First-principles data

Formula & Case & Functional & Energy relative to the unstrained structure [meV atom⁻¹] & Uniaxial stress σ (positive in tension) [GPa] \\
\hline
alpha-CsSnI$_3$ & -0.8% uniaxial strain along [001] & DFT (PBEsol) & 0.461 & -0.370 \\